Simulation summary

When SiH2* on Mo(111) is calculated with rev-vdW-DF2, the minimum adsorbate–surface Si–Mo distance is 2.50 Å, the minimum adsorbate–surface H–Mo distance is 1.94 Å and the internal Si-H bond length of the adsorbate is 1.66 Å.